First-principles data

| Compound | Symmetry | Functional | Remark | TO phonon at Γ [cm⁻¹] |
|---|---|---|---|---|
| CdCl2 | R-3m | r²SCANh | the highest polar mode's | 208 |
| zircon-type TmPO4 | - | PBE0 | the highest polar mode's | 1082 |